* Ti<sub>2</sub>TaRu<sub>3</sub>(010) surface (Cmmm), 6.5 Å film: r2SCAN meta-GGA surface energy 2.59 J/m²
* BaZnAlSi<sub>2</sub>(100) surface (I-4m2), 6.7 Å film: MACE-MPA-0 (machine-learned potential) surface energy 0.71 J/m²
* BeTlBr<sub>3</sub>(001) surface (C2/m), 10.8 Å film: HSE06 hybrid DFT surface energy 0.02 J/m²
* CaPt<sub>2</sub>Ga<sub>2</sub>(100) surface (I4/mmm), 8.2 Å film: r2SCAN+rVV10 surface energy 1.30 J/m²
* RuCoCu(10-10) surface (P-3m1), 8.9 Å film: HSE06 hybrid DFT (remark: doubtful: it includes the strain energy of another functional's geometry) surface energy 2.17 J/m²
* Pd5Ni2 (I4/mmm), (100) surface, 6.7 Å film: DFT-LDA (remark: doubtful: it includes the strain energy of another functional's geometry) surface energy 2.41 J/m²
* Mg<sub>4</sub>Ag<sub>3</sub>Sn(11-20) surface (R-3m), 9.5 Å film: DFT-LDA (remark: doubtful: it includes the strain energy of another functional's geometry) surface energy 0.96 J/m²
* LaTaGe (P4/nmm), (100) surface, 10.1 Å film: HSE06 hybrid DFT (remark: doubtful: it includes the strain energy of another functional's geometry) surface energy 1.60 J/m²